Relaxed structures from a DFT study of an O vacancy near the interface of Al2O3 on Ga-terminated GaAs(001)

They can include metastable forms and reference structures, such as a clean host or a free molecule. Learned potentials proposed many of the starting structures, and made any amorphous part.

A periodic cell (Al56As48Ga56H2O94, charge +2), relaxed in HSE06:
256
Lattice="11.3358 0 0 0 11.3358 0 -0.0466 0.1965 31.2178" pbc="T T T"
Ga 8.802 8.597 0.148
O 1.842 4.09 0.221
Ga 2.673 8.897 0.286
Ga 0.21 11.257 0.319
Ga 5.449 0.563 0.408
Ga 8.259 3.078 0.51
Ga 2.948 2.849 0.886
Ga 5.964 5.525 0.875
As 1.398 7.146 1.435
As 9.988 4.443 1.501
As 7.184 7.398 1.625
As 9.963 10.037 1.708
As 4.237 10.159 1.684
As 1.416 1.343 1.901
As 7.067 1.535 1.874
As 4.342 4.349 2.094
Ga 0.065 8.547 3.035
Ga -0.004 2.966 3.053
Ga 8.584 5.802 3.056
Ga 2.745 5.873 3.115
Ga 5.66 8.707 3.095
Ga 8.546 0.057 3.191
Ga 2.859 0.052 3.312
Ga 5.763 2.92 3.443
As 9.92 1.574 4.515
As 1.384 4.379 4.505
As 9.96 7.2 4.504
As 4.234 7.261 4.487
As 7.206 4.445 4.601
As 1.403 9.938 4.574
As 7.078 10.033 4.57
As 4.248 1.5 4.686
Ga -0.003 0.108 5.932
Ga 5.658 5.827 5.935
Ga 2.793 2.975 6
Ga 8.545 2.957 6.014
Ga 11.325 5.769 5.974
Ga 2.837 8.596 6.013
Ga 8.511 8.588 5.961
Ga 5.685 0.095 6.064
As 4.25 4.397 7.349
As 9.917 10.034 7.347
As 1.387 1.516 7.376
As 7.1 1.553 7.403
As 9.93 4.366 7.412
As 1.405 7.182 7.389
As 7.069 7.201 7.377
As 4.238 10.013 7.417
Ga 2.807 0.1 8.819
Ga 8.512 0.105 8.793
Ga 11.31 2.92 8.822
Ga 5.641 2.964 8.801
Ga 2.834 5.783 8.803
Ga 8.469 5.763 8.81
Ga -0.013 8.623 8.804
Ga 5.654 8.604 8.83
As 4.23 1.526 10.196
As 9.893 1.502 10.234
As 1.407 4.352 10.167
As 7.05 4.358 10.236
As 4.216 7.209 10.232
As 9.876 7.207 10.189
As 1.395 10.024 10.247
As 7.086 10.04 10.188
Ga 5.664 0.102 11.607
Ga 2.777 2.926 11.593
Ga -0.013 5.781 11.559
Ga 5.635 5.803 11.647
Ga 8.462 8.617 11.63
Ga 11.314 0.108 11.679
Ga 8.429 2.88 11.651
Ga 2.8 8.603 11.703
As 9.914 4.335 12.927
As 4.165 4.36 12.964
As 4.277 10.051 13.048
As 1.396 1.55 13.067
As 7.009 1.475 13.111
As 1.344 7.14 13.057
As 7.005 7.271 13.058
As 9.895 9.99 13.061
Ga 8.498 5.769 14.253
Ga 2.895 0.166 14.443
Ga 5.493 2.954 14.413
Ga 11.283 3.001 14.447
Ga 2.784 5.709 14.455
Ga 11.312 8.592 14.506
Ga 8.443 11.325 14.5
Ga 5.555 8.622 14.606
As 6.993 4.453 15.582
As 9.867 1.509 15.799
As 9.833 7.058 15.828
As 1.581 9.971 15.776
As 4.003 7.205 15.897
As 4.118 1.651 15.989
As 1.358 4.328 15.958
As 7.094 9.965 16.083
Ga 8.205 2.894 16.901
Ga 0.21 0.196 16.959
Ga 5.619 5.832 17.047
Ga 5.807 0.395 17.22
Ga 0.146 5.984 17.325
Ga 8.198 8.036 17.345
Ga 2.368 2.715 17.587
Ga 2.623 8.571 17.671
O 6.97 1.784 17.893
O 0.883 7.686 17.906
O 6.657 7.177 17.955
H 5.029 4.774 18.062
O 1.277 1.234 18.169
O 11.144 10.417 18.419
O 8.666 3.702 18.469
O 4.28 8.357 18.66
O 4.778 11.2 18.676
Al 11.089 8.713 18.815
O 11.223 5.084 18.921
O 9.411 8.024 18.863
O 2.812 3.874 18.98
O 2.293 9.974 19.194
Al 7.514 2.448 19.5
Al 5.806 7.61 19.54
Al 1.09 11.281 19.524
Al 9.995 3.881 19.681
Al 3.985 9.732 19.767
Al 5.19 0.765 20.087
O 6.351 3.778 20.104
Al 4.359 4.024 20.062
Al 1.351 4.75 20.107
O 6.895 0.736 20.315
O 9.095 2.311 20.314
O 0.304 3.176 20.343
O 4.919 6.066 20.259
O 1.852 6.598 20.272
O 7.329 6.904 20.407
O 6.036 9.287 20.448
Al 8.862 7.694 20.572
O 11.293 8.609 20.598
O 4.319 2.2 20.674
Al 7.203 5.199 20.827
O 10.857 11.271 20.778
O 9.018 4.91 20.877
O 1.805 0.871 20.97
Al 3.438 6.701 21.008
O 8.707 9.364 21.126
O 3.044 4.642 21.233
O 3.769 8.451 21.171
Al 7.296 10.483 21.183
O 4.252 10.992 21.163
Al 9.691 1.112 21.335
Al 0.554 7.082 21.402
Al 0.848 2.19 21.643
Al 10.374 9.801 21.611
O 0.291 5.304 21.65
Al 3.335 1.142 21.766
O 9.867 7.153 22.046
O 8.529 0.232 22.224
Al 4.96 9.292 22.224
Al 9.976 5.287 22.382
O 10.717 1.84 22.601
O 6.766 5.232 22.567
O 2.118 2.72 22.794
O 6.421 10.336 22.83
O 3.509 6.537 22.891
Al 2.933 4.448 22.968
O 1.02 7.714 23.015
O 5.973 7.891 23.033
O 6.636 2.158 23.209
Al 5.354 6.2 23.273
O 3.893 0.809 23.414
O 9.007 3.887 23.351
O 10.687 9.696 23.377
Al 7.226 3.818 23.547
O 4.605 4.37 23.521
O 3.643 9.397 23.61
Al 7.582 0.342 23.706
Al 2.628 7.893 23.743
Al 10.612 7.661 23.808
Al 9.805 2.457 23.975
O 10.638 5.863 24.005
Al 5.245 1.643 24.121
Al 7.069 8.883 24.075
O 1.416 0.663 24.268
O 1.993 4.429 24.502
Al 3.004 10.877 24.463
Al 1.508 2.522 24.579
O 8.15 10.219 24.597
Al 0.296 10.673 24.559
O 8.735 7.84 24.671
O 8.666 1.432 24.812
O 11.14 3.059 24.923
O 6.274 0.547 25.114
O 5.275 6.233 25.05
O 1.687 9.73 25.129
O 6.783 4.131 25.259
Al 4.967 4.402 25.271
Al 10.894 4.783 25.318
O 4.555 2.635 25.361
O 2.318 7.178 25.463
Al 9.392 9.409 25.52
O 10.967 8.173 25.581
O 6.045 8.918 25.618
Al 2.22 5.441 25.921
O 10.484 10.826 25.917
O 3.927 11.333 25.946
Al 7.559 1.236 26.233
O 9.428 5.107 26.241
Al 1.281 8.424 26.23
O 2.006 2.258 26.335
Al 5.894 7.273 26.297
Al 9.008 7.066 26.437
Al 5.563 10.509 26.376
Al 3.706 1.695 26.547
O 3.731 4.796 26.563
O 0.643 5.191 26.694
Al 7.702 4.59 26.779
O 7.372 6.449 26.761
O 7.902 2.696 27.126
O 8.864 8.861 27.117
O 6.93 11.271 27.338
O 4.727 7.062 27.655
Al 10.491 11.08 27.676
Al 0.932 2.243 27.778
O 2.077 8.865 27.81
O 4.844 9.705 27.845
O 10.032 6.87 27.919
O 0.71 0.502 28.041
O 10.726 3.071 27.984
Al 10.473 5.128 28.02
O 4.426 1.928 28.061
Al 4.456 5.318 28.086
O 6.064 4.582 28.182
Al 3.738 8.357 28.266
O 9.128 0.642 28.388
Al 9.092 2.533 28.452
O 8.715 4.563 28.535
O 11.019 9.648 28.538
Al 9.704 8.43 28.729
Al 1.413 10.334 28.902
Al 7.617 10.98 28.944
O 1.967 2.822 29.092
O 3.204 5.409 29.225
O 3.027 11.33 29.265
Al 3.373 1.749 29.374
Al 7.23 4.165 29.391
Al 4.552 10.442 29.398
O 0.207 5.302 29.519
O 8.368 9.527 29.654
Al 1.817 4.531 29.759
O 8.054 2.615 29.944
O 3.808 8.871 29.984
O 6.051 11.203 29.998
H 10.837 0.979 30.421
O 9.911 7.642 30.452
O 1.258 10.117 30.695
O 4.1 1.996 30.96
O 6.942 4.646 31.035
Ga 11.016 6.231 31.083

A periodic cell (Al56As48Ga56H2O94, charge +1, net moment 1 μB), relaxed in HSE06:
256
Lattice="11.3358 0 0 0 11.3358 0 -0.0466 0.1965 31.2178" pbc="T T T"
O 1.845 4.105 0.219
Ga 8.749 8.564 0.192
Ga 5.69 5.74 0.34
Ga 2.664 8.887 0.309
Ga 0.214 11.268 0.332
Ga 5.44 0.569 0.423
Ga 8.199 3.128 0.522
Ga 2.987 2.917 0.932
As 1.397 7.131 1.449
As 9.972 4.435 1.519
As 7.138 7.311 1.585
As 9.966 10.034 1.699
As 4.242 10.149 1.693
As 1.438 1.368 1.888
As 7.066 1.537 1.881
As 4.451 4.431 2.006
Ga 0.002 2.968 3.045
Ga 8.541 5.821 3.018
Ga 0.059 8.545 3.033
Ga 2.797 5.825 3.079
Ga 5.705 8.673 3.053
Ga 8.554 0.055 3.176
Ga 2.861 0.062 3.304
Ga 5.745 2.964 3.398
As 9.922 1.576 4.511
As 1.397 4.383 4.495
As 9.95 7.189 4.491
As 4.241 7.263 4.469
As 7.206 4.448 4.592
As 1.406 9.942 4.567
As 7.081 10.028 4.556
As 4.259 1.517 4.667
Ga -0.001 0.11 5.92
Ga 5.66 5.831 5.912
Ga 8.517 8.587 5.94
Ga 5.689 0.1 6.035
Ga 2.797 2.975 5.981
Ga 8.543 2.966 5.996
Ga -0.006 5.774 5.95
Ga 2.848 8.594 5.99
As 4.254 4.399 7.34
As 9.919 10.035 7.341
As 1.392 1.518 7.37
As 7.103 1.554 7.392
As 9.937 4.37 7.401
As 1.411 7.185 7.378
As 7.072 7.202 7.368
As 4.244 10.018 7.404
Ga 2.812 0.1 8.803
Ga 8.514 0.106 8.778
Ga 11.313 2.923 8.807
Ga 5.644 2.966 8.784
Ga 2.837 5.785 8.788
Ga 8.473 5.765 8.793
Ga -0.008 8.624 8.788
Ga 5.658 8.607 8.813
As 4.234 1.527 10.189
As 9.896 1.504 10.227
As 1.41 4.354 10.161
As 7.054 4.359 10.228
As 4.22 7.211 10.224
As 9.88 7.208 10.182
As 1.399 10.024 10.239
As 7.089 10.041 10.182
Ga -0.011 5.781 11.55
Ga 5.666 0.103 11.597
Ga 2.78 2.927 11.583
Ga 8.432 2.882 11.641
Ga 5.638 5.803 11.635
Ga 8.466 8.617 11.619
Ga -0.018 0.109 11.667
Ga 2.803 8.604 11.692
As 9.917 4.335 12.925
As 4.168 4.361 12.96
As 4.279 10.053 13.044
As 7.011 1.476 13.107
As 1.398 1.551 13.063
As 1.346 7.14 13.053
As 7.009 7.271 13.054
As 9.898 9.991 13.057
Ga 8.5 5.769 14.25
Ga 2.897 0.167 14.439
Ga 5.496 2.954 14.409
Ga 11.286 3 14.443
Ga 2.786 5.709 14.45
Ga -0.022 8.592 14.5
Ga 8.445 11.327 14.495
Ga 5.559 8.623 14.597
As 6.995 4.454 15.582
As 9.869 1.509 15.8
As 9.834 7.058 15.83
As 1.581 9.971 15.776
As 4.006 7.207 15.893
As 4.119 1.652 15.99
As 1.361 4.328 15.96
As 7.095 9.966 16.082
Ga 8.207 2.895 16.902
Ga 0.211 0.194 16.961
Ga 5.62 5.833 17.045
Ga 5.806 0.395 17.221
Ga 0.147 5.981 17.328
Ga 8.198 8.036 17.346
Ga 2.369 2.715 17.59
Ga 2.624 8.572 17.669
O 6.972 1.784 17.895
O 0.885 7.684 17.912
O 6.657 7.177 17.959
H 5.028 4.777 18.06
O 1.277 1.233 18.175
O 11.146 10.413 18.423
O 8.667 3.7 18.473
O 4.279 8.358 18.66
O 4.778 11.202 18.679
Al 11.09 8.71 18.82
O 11.225 5.08 18.924
O 9.411 8.021 18.868
O 2.812 3.873 18.987
O 2.295 9.975 19.199
Al 7.513 2.445 19.501
Al 5.802 7.608 19.543
Al 1.09 11.28 19.529
Al 9.995 3.877 19.686
Al 3.989 9.731 19.772
Al 5.187 0.766 20.092
O 6.349 3.776 20.106
Al 4.353 4.024 20.072
Al 1.349 4.748 20.117
O 6.893 0.736 20.317
O 9.095 2.305 20.314
O 0.304 3.172 20.349
O 4.91 6.062 20.261
O 1.848 6.596 20.282
O 7.325 6.9 20.41
O 6.036 9.287 20.445
Al 8.858 7.692 20.576
O 11.293 8.606 20.603
O 4.315 2.2 20.68
Al 7.203 5.194 20.832
O 10.854 11.268 20.781
O 9.016 4.905 20.88
O 1.803 0.869 20.977
Al 3.434 6.701 21.02
O 8.706 9.362 21.128
O 3.038 4.637 21.244
O 3.774 8.45 21.171
Al 7.293 10.481 21.189
O 4.25 10.991 21.166
Al 9.688 1.108 21.341
Al 0.548 7.078 21.412
Al 10.373 9.798 21.616
Al 0.845 2.187 21.653
O 0.284 5.299 21.653
Al 3.333 1.14 21.777
O 9.863 7.148 22.048
O 8.523 0.229 22.227
Al 4.956 9.287 22.237
Al 9.97 5.28 22.389
O 10.712 1.837 22.605
O 6.762 5.227 22.57
O 2.115 2.714 22.803
O 6.418 10.332 22.833
O 3.505 6.54 22.898
Al 2.93 4.443 22.983
O 1.015 7.707 23.023
O 5.973 7.887 23.036
O 6.627 2.151 23.216
O 8.998 3.878 23.35
Al 5.351 6.196 23.283
O 3.892 0.8 23.421
O 10.689 9.694 23.377
O 4.604 4.37 23.527
Al 7.218 3.811 23.554
O 3.638 9.391 23.615
Al 7.579 0.334 23.715
Al 10.605 7.655 23.821
Al 2.619 7.888 23.764
Al 9.799 2.452 23.982
O 10.633 5.855 24.008
Al 5.243 1.629 24.139
Al 7.068 8.872 24.089
O 1.41 0.656 24.277
O 1.994 4.424 24.515
Al 3 10.872 24.474
Al 1.503 2.52 24.594
O 8.152 10.208 24.599
Al 0.292 10.663 24.571
O 8.731 7.833 24.678
O 8.666 1.419 24.814
O 11.134 3.061 24.923
O 6.277 0.535 25.122
O 5.273 6.233 25.053
O 1.687 9.717 25.133
O 6.778 4.129 25.26
Al 4.965 4.399 25.281
Al 10.883 4.784 25.331
O 4.546 2.629 25.366
O 2.309 7.169 25.474
Al 9.386 9.399 25.537
O 10.965 8.172 25.585
O 6.038 8.914 25.624
Al 2.217 5.43 25.948
O 10.479 10.816 25.925
O 3.924 11.334 25.953
Al 7.566 1.212 26.248
O 9.414 5.111 26.24
Al 1.276 8.417 26.248
O 1.995 2.253 26.345
Al 5.882 7.269 26.309
Al 5.552 10.498 26.397
Al 8.993 7.059 26.46
Al 3.697 1.697 26.564
O 3.738 4.792 26.563
O 0.63 5.188 26.702
Al 7.687 4.581 26.794
O 7.358 6.445 26.768
O 7.899 2.682 27.119
O 8.856 8.853 27.128
O 6.922 11.255 27.349
O 4.718 7.059 27.657
Al 10.483 11.064 27.689
Al 0.919 2.229 27.793
O 2.07 8.858 27.819
O 10.017 6.866 27.935
O 4.829 9.696 27.857
O 0.703 0.486 28.04
O 10.712 3.058 27.98
Al 10.449 5.121 28.039
O 4.407 1.937 28.077
Al 4.448 5.318 28.103
O 6.056 4.562 28.163
Al 3.726 8.341 28.292
O 9.116 0.629 28.38
Al 9.079 2.52 28.461
O 8.696 4.551 28.521
O 11.013 9.634 28.548
Al 9.689 8.424 28.765
Al 1.408 10.327 28.921
Al 7.604 10.969 28.965
O 1.946 2.81 29.104
O 3.105 5.43 29.135
O 3.016 11.331 29.267
Al 3.359 1.749 29.399
Al 7.216 4.148 29.394
Al 4.538 10.438 29.414
O 0.161 5.28 29.538
O 8.359 9.519 29.671
Al 1.779 4.525 29.759
O 8.048 2.601 29.943
O 3.786 8.877 29.994
O 6.04 11.199 30.002
H 10.85 0.978 30.417
O 9.894 7.637 30.475
O 1.255 10.115 30.709
O 4.096 1.997 30.974
O 6.949 4.65 31.021
Ga 10.993 6.222 31.111

A periodic cell (Al56As48Ga56H2O94), relaxed in HSE06:
256
Lattice="11.3358 0 0 0 11.3358 0 -0.0466 0.1965 31.2178" pbc="T T T"
O 1.943 4.188 0.156
Ga 8.684 8.532 0.215
Ga 2.645 8.892 0.326
Ga 0.198 11.283 0.337
Ga 5.435 0.572 0.429
Ga 8.178 3.128 0.511
Ga 3.031 2.989 0.935
As 9.946 4.434 1.532
As 1.384 7.125 1.456
As 7.01 7.222 1.466
As 9.944 10.035 1.682
As 4.232 10.155 1.699
As 1.445 1.42 1.851
As 7.055 1.544 1.89
As 4.531 4.52 1.923
Ga 11.33 2.982 3.039
Ga 2.829 5.796 3.045
Ga 8.464 5.856 2.954
Ga 0.04 8.551 3.018
Ga 5.727 8.641 2.997
Ga 8.544 0.056 3.165
Ga 2.843 0.093 3.278
Ga 5.702 3.012 3.357
As 4.236 7.272 4.45
As 9.915 1.581 4.502
As 1.397 4.394 4.486
As 9.914 7.186 4.458
As 1.395 9.959 4.546
As 7.066 10.021 4.534
As 4.253 1.535 4.648
As 7.194 4.456 4.575
Ga -0.009 0.117 5.905
Ga 5.651 5.84 5.888
Ga 11.312 5.787 5.916
Ga 8.508 8.593 5.916
Ga 5.68 0.105 6.002
Ga 2.789 2.982 5.965
Ga 8.533 2.981 5.973
Ga 2.845 8.606 5.96
As 4.247 4.408 7.33
As 9.91 10.039 7.329
As 1.386 1.524 7.363
As 7.095 1.559 7.373
As 9.932 4.378 7.388
As 1.4 7.197 7.354
As 7.064 7.208 7.357
As 4.239 10.028 7.388
Ga 2.808 0.107 8.788
Ga 8.505 0.114 8.759
Ga 11.308 2.932 8.791
Ga 5.64 2.972 8.765
Ga 2.827 5.796 8.764
Ga 8.468 5.773 8.776
Ga -0.013 8.63 8.77
Ga 5.653 8.615 8.794
As 4.232 1.534 10.18
As 9.891 1.509 10.218
As 1.406 4.362 10.152
As 7.051 4.363 10.219
As 4.214 7.218 10.213
As 9.877 7.213 10.173
As 1.395 10.029 10.231
As 7.084 10.048 10.174
Ga -0.014 5.787 11.54
Ga 5.664 0.11 11.587
Ga 2.779 2.934 11.57
Ga 8.431 2.888 11.631
Ga 5.635 5.809 11.62
Ga 8.464 8.624 11.607
Ga 11.315 0.114 11.656
Ga 2.801 8.61 11.681
As 9.919 4.339 12.923
As 4.168 4.365 12.956
As 1.345 7.145 13.05
As 7.009 7.274 13.046
As 4.278 10.059 13.039
As 7.011 1.48 13.103
As 1.399 1.556 13.057
As 9.897 9.995 13.053
Ga 8.502 5.775 14.245
Ga 2.897 0.173 14.435
Ga 5.498 2.96 14.405
Ga 11.29 3.003 14.441
Ga 2.787 5.715 14.444
Ga -0.021 8.596 14.498
Ga 8.447 11.332 14.491
Ga 5.561 8.628 14.587
As 6.999 4.458 15.58
As 9.874 1.512 15.802
As 9.838 7.059 15.833
As 1.583 9.977 15.778
As 4.009 7.214 15.887
As 4.122 1.658 15.991
As 1.367 4.33 15.964
As 7.098 9.968 16.081
Ga 8.213 2.9 16.902
Ga 0.217 0.198 16.971
Ga 5.62 5.839 17.041
Ga 5.81 0.398 17.22
Ga 0.153 5.981 17.335
Ga 8.201 8.037 17.349
Ga 2.375 2.72 17.602
Ga 2.628 8.576 17.671
O 6.979 1.785 17.893
O 0.89 7.685 17.919
O 6.659 7.179 17.961
H 5.025 4.787 18.053
O 1.282 1.236 18.186
O 11.153 10.412 18.429
O 8.676 3.699 18.475
O 4.282 8.359 18.656
O 4.781 11.207 18.677
Al 11.096 8.709 18.83
O 11.233 5.075 18.93
O 9.416 8.018 18.872
O 2.818 3.876 19.003
O 2.302 9.979 19.209
Al 7.52 2.441 19.503
Al 5.802 7.605 19.547
Al 1.095 11.282 19.544
Al 10.004 3.873 19.692
Al 4 9.728 19.775
Al 5.191 0.767 20.093
O 6.354 3.773 20.107
Al 4.352 4.027 20.096
Al 1.353 4.748 20.137
O 6.897 0.736 20.313
O 9.104 2.297 20.312
O 4.904 6.053 20.265
O 1.851 6.595 20.299
O 0.311 3.169 20.361
O 7.327 6.893 20.409
O 6.046 9.287 20.43
Al 8.861 7.685 20.582
O 11.299 8.604 20.611
O 4.32 2.199 20.688
Al 7.211 5.187 20.836
O 10.86 11.263 20.785
O 9.023 4.901 20.88
O 1.807 0.875 20.994
Al 3.435 6.697 21.04
O 8.71 9.356 21.129
O 3.794 8.444 21.168
Al 7.296 10.476 21.189
O 4.257 10.989 21.164
Al 9.696 1.106 21.347
O 3.036 4.634 21.271
Al 0.547 7.075 21.429
Al 10.376 9.795 21.624
Al 0.853 2.196 21.677
O 0.285 5.294 21.661
Al 3.344 1.132 21.783
O 9.868 7.141 22.049
O 8.525 0.223 22.222
Al 4.959 9.277 22.253
Al 9.971 5.271 22.4
O 10.715 1.833 22.613
O 6.768 5.221 22.568
O 2.109 2.731 22.832
O 6.42 10.327 22.828
O 3.505 6.542 22.914
Al 2.934 4.458 23.023
O 1.018 7.697 23.04
O 5.983 7.882 23.033
O 6.628 2.143 23.214
O 9 3.868 23.342
Al 5.359 6.189 23.293
O 3.898 0.793 23.423
O 10.698 9.691 23.379
O 4.615 4.373 23.541
Al 7.219 3.803 23.556
O 3.641 9.382 23.62
Al 7.585 0.329 23.717
Al 10.605 7.645 23.837
Al 2.614 7.879 23.807
Al 9.806 2.452 23.994
O 10.635 5.846 24.013
Al 7.076 8.864 24.096
Al 5.25 1.62 24.15
O 1.419 0.649 24.29
Al 3.003 10.867 24.483
Al 1.515 2.529 24.62
O 2.02 4.431 24.573
O 8.163 10.201 24.591
Al 0.302 10.652 24.579
O 8.74 7.828 24.675
O 8.676 1.406 24.81
O 11.142 3.066 24.924
O 6.288 0.525 25.12
O 5.291 6.238 25.053
O 1.694 9.693 25.131
O 6.791 4.125 25.254
Al 4.983 4.399 25.306
O 4.553 2.622 25.37
Al 10.901 4.788 25.35
O 2.312 7.154 25.51
Al 9.39 9.392 25.544
O 10.968 8.164 25.593
O 6.044 8.915 25.624
O 10.487 10.804 25.928
O 3.93 11.334 25.954
Al 2.252 5.415 26.052
O 9.417 5.113 26.243
Al 7.578 1.19 26.255
Al 5.89 7.27 26.315
Al 1.277 8.406 26.271
O 2.003 2.245 26.36
Al 5.544 10.487 26.414
Al 8.995 7.053 26.473
Al 3.707 1.699 26.577
O 3.803 4.785 26.597
O 0.625 5.179 26.731
Al 7.676 4.572 26.806
O 7.363 6.444 26.767
O 7.909 2.666 27.104
O 8.854 8.849 27.129
O 6.912 11.244 27.355
O 4.736 7.082 27.65
Al 10.484 11.051 27.695
Al 0.921 2.216 27.805
O 2.063 8.865 27.832
O 4.806 9.694 27.866
O 0.702 0.474 28.043
O 10.712 3.033 27.973
Al 10.427 5.116 28.05
O 10.007 6.866 27.951
O 4.41 1.916 28.094
O 6.078 4.528 28.116
Al 4.472 5.365 28.184
Al 3.711 8.318 28.316
O 9.109 0.612 28.359
Al 9.081 2.504 28.454
O 8.696 4.526 28.516
O 11.006 9.624 28.559
Al 9.674 8.423 28.789
O 2.899 5.553 28.883
Al 1.404 10.323 28.938
Al 7.594 10.966 28.976
O 1.949 2.823 29.102
O 3.002 11.337 29.282
Al 3.354 1.752 29.415
Al 7.211 4.113 29.385
Al 4.522 10.438 29.422
O 0.095 5.25 29.566
Al 1.747 4.565 29.701
O 8.347 9.517 29.676
O 8.049 2.559 29.928
O 3.76 8.886 30.007
O 6.029 11.193 30.006
H 10.844 0.982 30.405
O 9.871 7.637 30.493
O 1.238 10.122 30.723
O 4.103 2.006 30.978
O 6.964 4.619 31.006
Ga 5.459 5.943 31.061
Ga 10.96 6.218 31.129
